DFT results

monoclinic CaV2O6 (calcium metavanadate) (C2/m), small hole polaron / DFT-r2SCAN / trapping energy E_trap: 0.50 eV / level position above the VBM: 1.40 eV / lattice distortion energy: 0.90 eV
monoclinic Ti3Ca2O8 (C2/m), antisite Ca on the Ti sublattice, Wyckoff site 4h, x = 0, y = 0.27, z = 0.5 / DFT-HSE06 (remark: further charges may be stable) / double acceptor level (−1/−2) above Ev: 0.95 eV / double acceptor level (−1/−2) below Ec: 3.47 eV